breaking of the silicon-oxygen (Si-O) bond of Si(CH₂OH)(OH)₂-OSiH₃, a cluster model of a low-k film or a silane monolayer, by HF plus H₃O⁺ in water, associative reaction path, 1 M etchant as a preformed complex, 3 added explicit waters
functional: ωB97M-V/SMD//B3LYP-D4
remark: this method missed its lab check
gas-phase ΔEel part of the activation Gibbs energy at 25 °C: -43.1 kJ mol⁻¹
ΔΔG‡_solv (continuum model, 25 °C): 17.0 kJ mol⁻¹
ΔZPVE term in ΔG‡ (25 °C): 15.0 kJ mol⁻¹
thermal enthalpy correction to ΔG‡ (excluding ZPE) at 25 °C: -3.9 kJ mol⁻¹
entropic barrier −TΔS‡ at 25 °C: 62.4 kJ mol⁻¹